crystal; symmetry; system; functional; remark; substitutional energy [eV]
Ge13Si3; R3m; Bi substituting for Ge (site 9 of 13), 1 in 39; DFT-PBEsol; doubtful: it relaxed to a cell whose proportions differ from the given one's by over 8%; 1.35
MgZnO2; Cmmm; fluorine incorporated on the oxygen sublattice (FO) (site 3 of 4), substituted fraction x = 1/12; DFT-HSE06; doubtful: it includes the strain energy of another functional's geometry; 1.48
tetragonal manganese mononitride; -; cadmium incorporated on the manganese sublattice (CdMn), substituted fraction x = 1/16; DFT-r2SCAN; doubtful; 3.09
MgSc4ZnO8; R3m; lithium incorporated on the zinc sublattice (LiZn), substituted fraction x = 1/4; GAM; doubtful: it includes the strain energy of another functional's geometry; 1.24
dihafnium silicide; I4/mcm; platinum incorporated on the hafnium sublattice (PtHf), substituted fraction x = 1/16; DFT-r2SCAN; -; 0.83
CaZrCu2; P4/mmm; titanium incorporated on the zirconium sublattice (TiZr), substituted fraction x = 1/8; DFT-r2SCAN; -; 0.17
Cs2AgNbSe4; C2/c; I substituting for Se, 1 in 16; optB88-vdW; doubtful: it includes the strain energy of another functional's geometry; 0.72
Ga3AlSb4; P-4m2; cadmium incorporated on the gallium sublattice (CdGa) (site 1 of 2), substituted fraction x = 1/12; MS1; doubtful: it includes the strain energy of another functional's geometry; 0.63
PbBiO2Cl; P2_1/m; arsenic incorporated on the bismuth sublattice (AsBi), substituted fraction x = 1/8; DFT-PBEsol; doubtful: it relaxed to a cell whose proportions differ from the given one's by over 8%; 0.55
WPt2; Immm; Ag substituting for W, 1 in 9; DFT-HSE06; doubtful; 1.88
molybdenum mononitride; P6_3/mmc; zirconium incorporated on the molybdenum sublattice (ZrMo) (site 1 of 2), substituted fraction x = 1/36; DFT-HSE06; doubtful; -2.38
Ta6C3N; R3; Ge substituting for C (site 3 of 3), 1 in 12; OFR2; doubtful: it includes the strain energy of another functional's geometry; 4.30
ScAgZn2; F-43m; palladium incorporated on the silver sublattice (PdAg), substituted fraction x = 1/8; r2SCAN+SOC; doubtful: it includes the strain energy of another functional's geometry; -1.04
stannite copper zinc germanium sulfide; -; boron incorporated on the germanium sublattice (BGe), substituted fraction x = 1/4; DFT-HSE06; doubtful: it includes the strain energy of another functional's geometry; 1.06
V7Co; Im-3m; zirconium incorporated on the vanadium sublattice (Zr_V) (next to 8 V), substituted fraction x = 1/28; BEEF-vdW; doubtful: it includes the strain energy of another functional's geometry; 1.31
tetradymite-type Sb2SeTe2; R-3m; Cl substituting for Te, 1 in 14; LAK; doubtful: it includes the strain energy of another functional's geometry; -0.81
CsCl-type cobalt aluminide; -; germanium incorporated on the cobalt sublattice (GeCo), substituted fraction x = 1/16; MACE-MPA-0 (machine-learned potential); -; 2.41
Ca2Ru2O7; I41/amd; Ga substituting for Ca, 1 in 8; DFT-PBEsol; -; 1.48
W3SnS4Se4; Pm; phosphorus incorporated on the sulfur sublattice (PS) (site 1 of 4), substituted fraction x = 1/8; HSE06+D3(BJ); -; 1.91
Ba2Nb5O9; P4/mmm; ruthenium incorporated on the niobium sublattice (RuNb) (5-fold site), substituted fraction x = 1/10; DFT-PBEsol; -; 3.11
delafossite LaCuO2; -; germanium incorporated on the copper sublattice (GeCu), substituted fraction x = 1/8; DFT-r2SCAN; -; 0.61
WMoTe4; -; chromium incorporated on the tungsten sublattice (CrW) in a sheet, substituted fraction x = 1/6; DFT-HSE06; doubtful: it includes the strain energy of another functional's geometry; 1.39
A15 Nb3Ir; -; arsenic incorporated on the iridium sublattice (AsIr), substituted fraction x = 1/8; DFT-HSE06; -; 0.76
NbAu2; P6/mmm; bismuth incorporated on the niobium sublattice (BiNb), substituted fraction x = 1/9; DFT-r2SCAN; doubtful; 2.04